## La₂CoCu (space group P4/mmm, No. 123)
r2SCAN meta-GGA results
copper 3d occupation number per atom: 9.7
centre of gravity of the occupied Cu 3d states with respect to the Fermi energy: -3.08 eV

## AgAuSe₄ (space group P2₁/m, No. 11)
r2SCAN+rVV10 results
average volume per atom: 23 Å^3/atom

## La2YHfAs4 (space group P2/m)
r2SCAN+rVV10 results
C46: 25.0 GPa

## HfZr₃CN₃ (space group Pm-3m, No. 221)
r2SCAN meta-GGA results
density of states at the Fermi level: 0.29 per eV per atom